Computed values

Within SevenNet-0 (machine-learned potential), ordered Sc₀.₈Al₀.₂N (space group C2/m, No. 12) is found to have a formation enthalpy of -1.8 eV atom⁻¹.

W₂MoSi₆ (space group Fmmm, No. 69) was studied in DFT-PBEsol, where its average volume per atom equals 13 Å³ per atom.